{"compound": "Zr3Pd4Sb4", "space_group": "Pm", "method": "DFT (r2SCAN)", "number of 5p electrons per antimony atom in filled states": 3.6, "antimony 5p band centre (filled states only, Fermi level at zero) [eV]": -3.65}
{"compound": "LaCo2In9", "space_group": "P6/mmm", "method": "DFT (r2SCAN)", "number of 5s electrons per indium atom in filled states": 1.1, "indium 5s band centre (filled states only, Fermi level at zero) [eV]": -5.88, "number of 5p electrons per indium atom in filled states": 2.1, "indium 5p band centre (filled states only, Fermi level at zero) [eV]": -3.75}
{"compound": "Ca3TaAs3O", "space_group": "Pnma", "method": "DFT (r2SCAN)", "number of 2p electrons per oxygen atom in filled states": 5.1, "occupied O 2p band center relative to the valence band maximum [eV]": -4.91}
{"compound": "Pd13Ge2", "space_group": "P-1", "method": "DFT (r2SCAN)", "number of 4d electrons per palladium atom in filled states": 9.3, "palladium 4d band centre (filled states only, Fermi level at zero) [eV]": -2.55, "number of 4s electrons per germanium atom in filled states": 1.4, "germanium 4s band centre (filled states only, Fermi level at zero) [eV]": -9.56, "number of 4p electrons per germanium atom in filled states": 2.5, "germanium 4p band centre (filled states only, Fermi level at zero) [eV]": -4.51}
{"compound": "C12H16N2O3", "space_group": "P-1", "method": "r²SCAN+rVV10", "number of 2p electrons per nitrogen atom in filled states": 3.6, "occupied N 2p band center relative to the valence band maximum [eV]": -4.86}
{"compound": "V2Mo2O11", "space_group": "R-3m", "method": "r²SCAN+rVV10", "number of 3d electrons per vanadium atom in filled states": 2.8, "occupied V 3d band center relative to the valence band maximum [eV]": -4.06, "number of 4d electrons per molybdenum atom in filled states": 3.4, "occupied Mo 4d band center relative to the valence band maximum [eV]": -3.86, "number of 2p electrons per oxygen atom in filled states": 4.7, "occupied O 2p band center relative to the valence band maximum [eV]": -2.43}
{"compound": "LiCrUSe4", "space_group": "Imma", "method": "DFT (r2SCAN)", "number of 3d electrons per chromium atom in filled states": 4.7, "chromium 3d band centre (filled states only, Fermi level at zero) [eV]": -2.77, "number of 6d electrons per uranium atom in filled states": 2.3, "number of 5f electrons per uranium atom in filled states": 2.9, "uranium 5f band centre (filled states only, Fermi level at zero) [eV]": -0.93, "number of 4p electrons per selenium atom in filled states": 4.6}
{"compound": "ScAu2Sn", "space_group": "Fm-3m", "method": "DFT (r2SCAN)", "number of 5p electrons per tin atom in filled states": 3.1, "tin 5p band centre (filled states only, Fermi level at zero) [eV]": -4.00}
{"compound": "SbOF3", "space_group": "P42/mnm", "method": "r²SCAN+rVV10", "number of 5s electrons per antimony atom in filled states": 0.6, "occupied Sb 5s band center relative to the valence band maximum [eV]": -8.25, "number of 5p electrons per antimony atom in filled states": 0.9, "occupied Sb 5p band center relative to the valence band maximum [eV]": -4.68, "number of 2p electrons per oxygen atom in filled states": 5.1, "occupied O 2p band center relative to the valence band maximum [eV]": -1.47}
{"compound": "C4H11N9O8", "space_group": "P-1", "method": "r²SCAN+rVV10", "number of 2p electrons per carbon atom in filled states": 1.9, "occupied C 2p band center relative to the valence band maximum [eV]": -5.73, "number of 1s electrons per hydrogen atom in filled states": 0.4, "occupied H 1s band center relative to the valence band maximum [eV]": -7.33, "number of 2p electrons per oxygen atom in filled states": 4.7, "occupied O 2p band center relative to the valence band maximum [eV]": -3.65}
{"compound": "Cs3Ce2BiTe6", "space_group": "C2/m", "method": "r²SCAN+rVV10", "number of 5p electrons per cesium atom in filled states": 6.0, "occupied Cs 5p band center relative to the valence band maximum [eV]": -9.20, "number of 5d electrons per cerium atom in filled states": 1.7, "number of 4f electrons per cerium atom in filled states": 1.2, "occupied Ce 4f band center relative to the valence band maximum [eV]": -0.15, "number of 6s electrons per bismuth atom in filled states": 2.0}
{"compound": "Ti4V2In5", "space_group": "P2/m", "method": "DFT (r2SCAN)", "number of 5p electrons per indium atom in filled states": 2.3, "indium 5p band centre (filled states only, Fermi level at zero) [eV]": -3.07}
{"compound": "FePtGaO6", "space_group": "P-31c", "method": "r²SCAN+U", "number of 3d electrons per iron atom in filled states": 5.6, "occupied Fe 3d band center relative to the valence band maximum [eV]": -6.00, "number of 5d electrons per platinum atom in filled states": 7.2, "occupied Pt 5d band center relative to the valence band maximum [eV]": -4.77, "number of 4s electrons per gallium atom in filled states": 0.5, "occupied Ga 4s band center relative to the valence band maximum [eV]": -5.89}
{"compound": "Lu(OH)2Cl", "space_group": "Pnma", "method": "r²SCAN+rVV10", "number of 1s electrons per hydrogen atom in filled states": 0.3, "occupied H 1s band center relative to the valence band maximum [eV]": -5.71, "number of 3p electrons per chlorine atom in filled states": 5.5, "occupied Cl 3p band center relative to the valence band maximum [eV]": -1.50}
{"compound": "La4Ge2N", "space_group": "Cmce", "method": "DFT (r2SCAN)", "number of 4p electrons per germanium atom in filled states": 3.1, "germanium 4p band centre (filled states only, Fermi level at zero) [eV]": -1.72, "number of 2p electrons per nitrogen atom in filled states": 3.9, "nitrogen 2p band centre (filled states only, Fermi level at zero) [eV]": -3.19}
{"compound": "La2Zn2InGa", "space_group": "P3m1", "method": "DFT (r2SCAN)", "number of 4p electrons per gallium atom in filled states": 2.6, "gallium 4p band centre (filled states only, Fermi level at zero) [eV]": -1.78}
{"compound": "Sr2WMoO6", "space_group": "P21/c", "method": "r²SCAN+U", "number of 5d electrons per tungsten atom in filled states": 3.3, "occupied W 5d band center relative to the valence band maximum [eV]": -5.64, "number of 4d electrons per molybdenum atom in filled states": 4.1, "occupied Mo 4d band center relative to the valence band maximum [eV]": -3.95, "number of 2p electrons per oxygen atom in filled states": 5.1, "occupied O 2p band center relative to the valence band maximum [eV]": -4.83}
{"compound": "AgMg5Se6", "space_group": "C2/m", "method": "DFT (r2SCAN)", "number of 4d electrons per silver atom in filled states": 9.7, "silver 4d band centre (filled states only, Fermi level at zero) [eV]": -3.63, "number of 4p electrons per selenium atom in filled states": 5.3, "selenium 4p band centre (filled states only, Fermi level at zero) [eV]": -2.34}
{"compound": "La4Sn2As", "space_group": "I-42d", "method": "DFT (r2SCAN)", "number of 5p electrons per tin atom in filled states": 3.0, "tin 5p band centre (filled states only, Fermi level at zero) [eV]": -1.58, "number of 4s electrons per arsenic atom in filled states": 1.5, "arsenic 4s band centre (filled states only, Fermi level at zero) [eV]": -10.56, "number of 4p electrons per arsenic atom in filled states": 3.8, "arsenic 4p band centre (filled states only, Fermi level at zero) [eV]": -2.68}
{"compound": "C4H18CaCl2O8", "space_group": "C2/c", "method": "r²SCAN+rVV10", "number of 3p electrons per chlorine atom in filled states": 5.6, "occupied Cl 3p band center relative to the valence band maximum [eV]": -0.81}
{"compound": "Sr3IrZn", "space_group": "Pmmn", "method": "DFT (r2SCAN)", "number of 5d electrons per iridium atom in filled states": 8.9, "iridium 5d band centre (filled states only, Fermi level at zero) [eV]": -1.93, "number of 3d electrons per zinc atom in filled states": 10, "zinc 3d band centre (filled states only, Fermi level at zero) [eV]": -7.38}
{"compound": "C12H24Al2F12N24Zn3", "space_group": "R-3", "method": "r²SCAN+rVV10", "number of 3d electrons per zinc atom in filled states": 10, "occupied Zn 3d band center relative to the valence band maximum [eV]": -4.64, "number of 3p electrons per aluminum atom in filled states": 0.5, "occupied Al 3p band center relative to the valence band maximum [eV]": -4.88, "number of 2p electrons per carbon atom in filled states": 2.2, "occupied C 2p band center relative to the valence band maximum [eV]": -6.27}
{"compound": "Sr4SnBiO", "space_group": "Cmcm", "method": "r²SCAN+rVV10", "number of 6p electrons per bismuth atom in filled states": 4.9, "bismuth 6p band centre (filled states only, Fermi level at zero) [eV]": -1.34, "number of 2p electrons per oxygen atom in filled states": 5.4, "oxygen 2p band centre (filled states only, Fermi level at zero) [eV]": -3.26}
{"compound": "K2MgTe2", "space_group": "Ibam", "method": "r²SCAN+rVV10", "number of 3p electrons per potassium atom in filled states": 6.0, "occupied K 3p band center relative to the valence band maximum [eV]": -13.58, "number of 5s electrons per tellurium atom in filled states": 1.8, "occupied Te 5s band center relative to the valence band maximum [eV]": -9.55, "number of 5p electrons per tellurium atom in filled states": 5.3, "occupied Te 5p band center relative to the valence band maximum [eV]": -1.02}
{"compound": "NaGeSbO5", "space_group": "Pna21", "method": "DFT (r2SCAN)", "number of 5p electrons per antimony atom in filled states": 1.1, "occupied Sb 5p band center relative to the valence band maximum [eV]": -4.46, "number of 2p electrons per oxygen atom in filled states": 5.1, "occupied O 2p band center relative to the valence band maximum [eV]": -2.04}
{"compound": "C14H14CuN4O8", "space_group": "P-1", "method": "r²SCAN+rVV10", "number of 2p electrons per nitrogen atom in filled states": 3.0, "occupied N 2p band center relative to the valence band maximum [eV]": -6.77, "number of 1s electrons per hydrogen atom in filled states": 0.6, "occupied H 1s band center relative to the valence band maximum [eV]": -6.74}
{"compound": "LaCoSi", "space_group": "P4/nmm", "method": "r²SCAN+rVV10", "number of 5d electrons per lanthanum atom in filled states": 2.4, "lanthanum 5d band centre (filled states only, Fermi level at zero) [eV]": -2.12, "number of 4f electrons per lanthanum atom in filled states": 0.2, "lanthanum 4f band centre (filled states only, Fermi level at zero) [eV]": -1.79, "number of 3d electrons per cobalt atom in filled states": 7.9, "cobalt 3d band centre (filled states only, Fermi level at zero) [eV]": -2.11}
{"compound": "Cr3FeAs4", "space_group": "P2/m", "method": "DFT (r2SCAN)", "number of 3d electrons per chromium atom in filled states": 4.9, "chromium 3d band centre (filled states only, Fermi level at zero) [eV]": -2.35, "number of 3d electrons per iron atom in filled states": 6.5, "iron 3d band centre (filled states only, Fermi level at zero) [eV]": -3.43, "number of 4s electrons per arsenic atom in filled states": 1.6, "arsenic 4s band centre (filled states only, Fermi level at zero) [eV]": -11.40}
{"compound": "La4As2N2Se", "space_group": "C2/m", "method": "r²SCAN+rVV10", "number of 5d electrons per lanthanum atom in filled states": 1.7, "lanthanum 5d band centre (filled states only, Fermi level at zero) [eV]": -2.79, "number of 4f electrons per lanthanum atom in filled states": 0.2, "lanthanum 4f band centre (filled states only, Fermi level at zero) [eV]": -1.95, "number of 4s electrons per arsenic atom in filled states": 1.6, "arsenic 4s band centre (filled states only, Fermi level at zero) [eV]": -10.34}
{"compound": "C12H14Cl2N2O8", "space_group": "P-1", "method": "r²SCAN+rVV10", "number of 2p electrons per nitrogen atom in filled states": 3.1, "occupied N 2p band center relative to the valence band maximum [eV]": -6.15, "number of 3p electrons per chlorine atom in filled states": 1.4, "occupied Cl 3p band center relative to the valence band maximum [eV]": -6.99}
{"compound": "La3Ag6In5", "space_group": "Immm", "method": "DFT (r2SCAN)", "number of 5d electrons per lanthanum atom in filled states": 2.2, "lanthanum 5d band centre (filled states only, Fermi level at zero) [eV]": -2.06, "number of 4f electrons per lanthanum atom in filled states": 0.1, "lanthanum 4f band centre (filled states only, Fermi level at zero) [eV]": -1.58, "number of 4d electrons per silver atom in filled states": 9.8, "silver 4d band centre (filled states only, Fermi level at zero) [eV]": -5.00}
{"compound": "Ta4V2C3S3", "space_group": "C2/c", "method": "DFT (r2SCAN)", "number of 3p electrons per sulfur atom in filled states": 4.6, "sulfur 3p band centre (filled states only, Fermi level at zero) [eV]": -5.87}